DFT results

optB88-vdW//rev-vdW-DF2 gives the reaction AlH3(N(CH3)3)* → AlH3* + N(CH3)3* on Mo(110) precovered with 8.0 Cl per nm² (1.12 nm² cell) (remark: the same calculation in rev-vdW-DF2 missed its lab check on clean surfaces' barriers; the layer rearranges into a higher form than its reference, and a lower one may exist; it may split as it lands; the barrier may be too high, as the path starts above the reactants' lowest state; only an estimate, as no saddle converged) an activation energy from the adsorbed reactant of 2.24 eV.

RPBE//rev-vdW-DF2 gives the reaction Ti(CH3NCH2)(N(CH3)2)Cl2* → Ti(N(CH3)2)Cl2* + CH3NCH2* on Si-terminated C49-TiSi2(021) (axes a < c < b) an activation energy from the adsorbed reactant of 0.47 eV.

RPBE//rev-vdW-DF2 predicts that the decomposition step of surface-bound cyclic CCCH₂CHCCHCHCH to cyclic CCCHCHCCHCHCH plus adsorbed H on Rh(100) has an activation energy from the adsorbed reactant of 1.12 eV.

r²SCAN+rVV10//rev-vdW-DF2 predicts that the decomposition of surface-bound CH₃OH to surface-bound CH₃O and H on Ru(0001) with 11.8 coadsorbed O atoms per nm² (1.02 nm² cell) (remark: the same calculation in rev-vdW-DF2 missed its lab check on clean surfaces' barriers) has an activation energy from the adsorbed reactant of 1.40 eV, an activation energy of the reverse reaction from the separately adsorbed products of 1.05 eV, an apparent activation barrier, referenced to the gas-phase reactant of 0.43 eV and a transition-state destabilization relative to the clean surface, both energies referenced to the gas (positive = less stable) of 0.55 eV.

optB88-vdW//rev-vdW-DF2 gives the surface reaction Co(CH₂CHCH₂)(CO)₃(a) → Co(CH₂CHCH)(CO)₃(a) + H(a) on the Si termination of CoSi₂(111) in the presence of 16.1 preadsorbed Si atoms per nm² (1.49 nm² cell) (remark: the same calculation in rev-vdW-DF2 missed its lab check on clean surfaces' barriers; the barrier may be too low, as DFT didn't follow the whole path) an activation energy from the adsorbed reactant of 0.62 eV and an apparent activation barrier, referenced to the gas-phase reactant of -0.43 eV.

optB88-vdW//rev-vdW-DF2 predicts that the reaction NH₃* → NH₂* + H* on Ru/Si-terminated CsCl-type RuSi(110) precovered with 10.3 Si per nm² (0.97 nm² cell) (remark: the same calculation in rev-vdW-DF2 missed its lab check on clean surfaces' barriers) has an activation energy from the adsorbed reactant of 0.55 eV, an activation energy of the reverse reaction from the separately adsorbed products of 0.77 eV, an apparent activation barrier, referenced to the gas-phase reactant of -0.27 eV and a transition-state destabilization relative to the clean surface, both energies referenced to the gas (positive = less stable) of -0.67 eV.

optB88-vdW//rev-vdW-DF2 predicts that the reaction Ir(C2H4)2(acac)* → Ir(C2H4)2* + acac* on Ir(211) precovered with 7.7 CO per nm² (1.82 nm² cell, acac: acetylacetonate) (remark: the same calculation in rev-vdW-DF2 missed its lab check on clean surfaces' barriers; the barrier may be too high, as the path starts above the reactants' lowest state; DFT didn't follow the whole path) has an activation energy from the adsorbed reactant of 0.53 eV and an apparent activation barrier, referenced to the gas-phase reactant of -0.62 eV.

r²SCAN+rVV10//rev-vdW-DF2 predicts that H elimination from adsorbed CH₃NCH to adsorbed CH₂NCH on Si-terminated IrSi(011) (lattice axes b < a < c) carrying 7.6 preadsorbed Si/nm² (1.57 nm² cell) (remark: the same calculation in rev-vdW-DF2 missed its lab check on clean surfaces' barriers; the surface itself rearranges) has an activation energy from the adsorbed reactant of 1.16 eV, an activation energy of the reverse reaction from the separately adsorbed products of 0.84 eV and a transition-state destabilization relative to the clean surface, both energies referenced to the gas (positive = less stable) of -1.28 eV.

optB88-vdW//rev-vdW-DF2 gives HCl(ad) → Cl(ad) + H(ad) on the Si-terminated Mo₃Si(110) slab pre-dosed with 11.8 O per nm² (1.35 nm² cell) (remark: the same calculation in rev-vdW-DF2 missed its lab check on clean surfaces' barriers; the surface itself rearranges; an adsorbed state may be short-lived; the layer has a lower arrangement that the search missed) an activation energy from the adsorbed reactant of 0.79 eV.

optB88-vdW//rev-vdW-DF2 predicts that SiH₃Cl* dissociation into SiH₃* and Cl* on the Si-terminated (112) surface of tetragonal MoSi₂ with 5.6 preadsorbed I atoms per nm² (1.24 nm² cell) (remark: the same calculation in rev-vdW-DF2 missed its lab check on clean surfaces' barriers; the surface itself rearranges; the barrier may be too high, as the path starts above the reactants' lowest state; the layer rearranges into a higher form than its reference, and a lower one may exist; the search may have missed a lower arrangement of the layer) has an activation energy from the adsorbed reactant of 1.54 eV and an activation energy of the reverse reaction from the separately adsorbed products of 1.26 eV.

optB88-vdW//rev-vdW-DF2 gives the reaction Al(CH3)I2* → Al(CH3)I* + I* on Al/Cu-terminated η2-CuAl(001) (axes b < c < a) (remark: the same calculation in rev-vdW-DF2 missed its lab check; the saddle has no imaginary mode on a rigid slab) an activation energy from the adsorbed reactant of 0.34 eV and an apparent activation barrier, referenced to the gas-phase reactant of -2.03 eV.

RPBE//rev-vdW-DF2 gives the reaction Al(CH₃)₂Cl* → Al(CH₃)Cl* + CH₃* on the Al/Rh termination of RhAl(110) precovered by Cl at 5.9 per nm² (1.01 nm² cell) (remark: the layer rearranges into a higher form than its reference, and a lower one may exist; an adsorbed state may be short-lived; the barrier may be too high, as the path starts above the reactants' lowest state; the reactant is unbound in this method, so this means little) an activation energy from the adsorbed reactant of 0.31 eV.